Calculated properties

LuIr₂Al₃ [P6/mmm, no. 191] / HSE06 / N(E) within ~0.2 eV of EF: 0.451 states/eV per atom
PtRuNi₂Si₂ [P4mm, no. 99] / optB88-vdW / N(E) within ~0.2 eV of EF: 0.682 states/eV per atom
TaNb [Cmme], on the lattice of TaW / AM05 / N(E) within ~0.2 eV of EF: 1.319 states/eV per atom / mean Fermi velocity ⟨vF⟩: 4.742 10⁵ m/s
ScLaPt2Al2 [P-3m1] / PBEsol / N(E) within ~0.2 eV of EF: 0.686 states/eV per atom
Ca2N2S [C2/c], +0.8% uniaxial strain along [010] / LDA / N(E) within ~0.2 eV of EF: 0.515 states/eV per atom
Li2AuIn [F-43m] / HSE06 / N(E) within ~0.2 eV of EF: 0.270 states/eV per atom / mean Fermi velocity ⟨vF⟩: 12.13 10⁵ m/s
BaAuGe₃ [I4mm, no. 107] / MVS / N(E) within ~0.2 eV of EF: 0.211 states/eV per atom
Lu4PAsBiSb [P2/m] / PBEsol / N(E) within ~0.2 eV of EF: 0.193 states/eV per atom / G_VRH: 46.36 GPa / VRH Young's modulus: 115.9 GPa / Hill-averaged Poisson ratio: 0.249 / longitudinal wave speed cL in a polycrystal: 3.777 km s⁻¹ / transverse sound velocity vt of the polycrystalline aggregate: 2.182 km s⁻¹
YCu₃Ge [P4mm, no. 99], on the lattice of YPt3Ge / PBEsol / N(E) within ~0.2 eV of EF: 0.624 states/eV per atom / direction-averaged Drude plasma frequency: 4.754 eV / free-carrier plasma energy in the ab plane: 4.732 eV / c-axis Drude plasma frequency: 4.798 eV / directionally averaged resistivity–mean free path product: 10.92 10⁻¹⁶ Ω m² / ρλ figure of merit for basal-plane transport: 10.58 10⁻¹⁶ Ω m²
hafnium indium carbide [R3m, no. 160] / PBEsol / N(E) within ~0.2 eV of EF: 0.238 states/eV per atom / mean Fermi velocity ⟨vF⟩: 6.196 10⁵ m/s
ScZrZn [P4/nmm, no. 129], on the lattice of ScZrAl / r²SCAN / N(E) within ~0.2 eV of EF: 1.066 states/eV per atom / direction-averaged Drude plasma frequency: 3.619 eV / free-carrier plasma energy in the ab plane: 4.014 eV / c-axis Drude plasma frequency: 2.659 eV / directionally averaged resistivity–mean free path product: 12.49 10⁻¹⁶ Ω m² / ρλ figure of merit for basal-plane transport: 10.06 10⁻¹⁶ Ω m²
TaRhRuCu [F4̄3m, no. 216] / PBEsol / N(E) within ~0.2 eV of EF: 1.091 states/eV per atom / mean Fermi velocity ⟨vF⟩: 2.693 10⁵ m/s / G_VRH: 67.18 GPa / VRH Young's modulus: 185.2 GPa / C11: 288.1 GPa / C12: 236.8 GPa
molybdenum diselenide [R3̄m, no. 166] / r²SCAN-L / N(E) within ~0.2 eV of EF: 0.378 states/eV per atom / mean Fermi velocity ⟨vF⟩: 3.358 10⁵ m/s
BaGa₄Al₃ [P4/mmm, no. 123] / HSE06 / N(E) within ~0.2 eV of EF: 0.215 states/eV per atom
SnGe₃ [R3m, no. 160], -0.5% biaxial strain in the (0001) plane / PBEsol / N(E) within ~0.2 eV of EF: 0.068 states/eV per atom / strain energy: 0.530 meV/atom / avg. in-plane stress (+ = tension): -0.671 GPa
Sc₂ZrAl₆ [P6/mmm, no. 191] / HSE06 / N(E) within ~0.2 eV of EF: 0.279 states/eV per atom